{"compound": "CuPd(110) in contact with LaAlO3(10−14) (rhombohedral perovskite structure)", "method": "r²SCAN+rVV10", "spacing [Å]": 1.80}
{"compound": "Ru(0001) in contact with Ti-terminated PbTiO3(100) (tetragonal perovskite structure)", "method": "r²SCAN+rVV10", "spacing [Å]": 2.08}
{"compound": "La(001) in contact with Hf-terminated SrHfO3(010) (orthorhombic perovskite structure)", "method": "r²SCAN+rVV10", "spacing [Å]": 2.03}
{"compound": "Cu(111) in contact with TiAl-terminated Ti3AlC(001) (antiperovskite structure)", "method": "r²SCAN+rVV10", "spacing [Å]": 2.11}
{"compound": "Bi(0001) on ZnF2(100) (rutile structure)", "method": "r²SCAN+rVV10", "spacing [Å]": 2.70}
{"compound": "Pb(001) in contact with YF3(111) (β-YF3 structure)", "method": "r²SCAN+rVV10", "spacing [Å]": 2.36}
{"compound": "Al3Sc(111) in contact with SnO2(101) (rutile structure)", "method": "r²SCAN+rVV10", "spacing [Å]": 1.01}
{"compound": "CoAl(110) on C(001) (diamond structure)", "method": "r²SCAN+rVV10", "spacing [Å]": 1.81}
{"compound": "Pt(111) in contact with YF3(001) (β-YF3 structure)", "method": "r²SCAN+rVV10", "spacing [Å]": 2.29}
{"compound": "Zr(0001) in contact with Si3N4(10−10) (β-silicon nitride structure)", "method": "r²SCAN+rVV10", "spacing [Å]": 1.79}
{"compound": "Rh(111) in contact with Mo2C(111) (ζ-Fe2N structure)", "method": "r²SCAN+rVV10", "spacing [Å]": 1.56}
{"compound": "Sb(0001) in contact with Y2Si2O7(110) (thortveitite structure)", "method": "r²SCAN+rVV10", "spacing [Å]": 2.73}